With RPBE, we obtain for H diffusion along the coincidence interface of Cu(111) with Ti(0001) (4:3 surface unit cells, twist angle 30°, in-plane strain in Ti of -0.6% and -0.6%) (remark: the same calculation in r2SCAN missed its lab check; an idealized interface; the defect probably lies lower away from the interface) a ΔE(H_i) relative to the most stable H state there of 0.00 eV.